Q: What does LAK ΔSCF on r2SCAN geometries give for an O atom (neighbours Ga at 1.87 Å (which has 4 O), Ga at 2.04 Å (4 O), In at 2.16 Å (4 O); 1.81 Å from the defect) at an O vacancy (charge +2; the missing O was bonded to 3 In and 1 Ga; nearest metals Ga at 2.1 Å, In at 2.3 Å, In at 2.6 Å, In at 2.6 Å and Ga at 3.3 Å) in low-density a-InGaZnO4 (ρ = 5.53 g/cm³) (remark: not checked against measurements; a learned potential made the glass; includes a lasting rearrangement of the glass; without the cell's charged background, about 0.2 eV higher per unit of positive charge)?
A: The O 1s core-level binding energy shift relative to the O average in the defect-free film is 0.86 eV.